DFT results

| compound | space group | functional | electronic density of states near the Fermi level (within about 0.2 eV) [states/eV per atom] | average Fermi velocity [10⁵ m/s] |
|---|---|---|---|---|
| kotulskite (PdTe) | P63/mmc | r²SCAN+SOC | 0.492 | 5.519 |